DFT results

PBEsol predicts that a 2D sheet of SbSe2 has an EA of 4.07 eV.
r2SCAN predicts that FrOsF6(11-20) surface (R-3) (12.1 Å thick) has an EA of 5.26 eV.
HSE06 predicts that HgZn2S3(100) surface (Imm2) (7.8 Å thick) has an EA of 3.86 eV.
PBEsol gives Cd4ZnSTe4(11-20) surface (R3m) (4.4 Å thick) an EA of 3.43 eV.
r2SCAN predicts that Sr2MgBi2(100) surface (Cmc2_1) (4.9 Å thick) has an EA of 3.21 eV.
PBEsol gives a film, in (11-20) orientation, of Mg2PbS3 (with a thickness of about 8 Å, orientation given in the ordered crystal's own axes) an EA of 3.27 eV.
HSE06 gives a 2D sheet of SrO4Cl2 an EA of 1.07 eV.
r2SCAN gives GeO2(001) surface (C2/m) (10.5 Å thick) an EA of 5.37 eV.
HSE06+D3 gives a 2D sheet of La2PbI2 (R-3m) (thickness 1 layer) an EA of 3.99 eV.
HISS+SOC predicts that a 2D sheet of HfTiSSe3 (Pm) (2-layer) (remark: doubtful: this k-mesh is coarse for a metal) has an EA of 5.27 eV.
HSE06 predicts that CsAcTe2(11-20) surface (R-3m) (9.7 Å thick) has an EA of 2.09 eV.
HSE06 gives a 2D sheet of Hf2PtSe4Te2 (remark: doubtful) an EA of 4.39 eV.
PBEsol predicts that the (100) surface of Mg3Hg2Se5 (I-4m2) (4.3 Å film) has an EA of 4.05 eV.
r2SCAN predicts that the (100) surface of Ga2BN3 (Imm2) (8.8 Å film) has an EA of 3.28 eV.
PBEsol gives Cs2GeCl5Br(100) surface (I4mm) (14.7 Å thick) an EA of 4.89 eV.
HSE06 predicts that Mg2TaN3(010) surface (C2/m) (4.6 Å thick) has an EA of 4.54 eV.